EAM (force field) gives orthorhombic Fe2PtPd3Ni6 (space group Pmm2) (remark: without LO-TO splitting) a highest optical phonon frequency at Γ of 274 cm⁻¹.